First-principles data

## trigonal yttrium oxyfluoride, Er at the Y position
HSE06 results
remark: this charge state isn't settled
shortest Er–O bond length, q = +3: 2.18 angstrom
off-centre displacement of the Er atom at charge +3: 0.25 angstrom
shortest Er–F bond length, q = +2: 2.15 angstrom
off-centre displacement of the Er atom at charge +2: 0.23 angstrom